DFT results

[GGA-PBE] Al2Ga2PAs2Sb in Cm (remark: doubtful: it includes the strain energy of another functional's geometry): E_mix (ref. Ga4PAs2Sb and Al4PAs2Sb, both Cm) = 11.23 meV/atom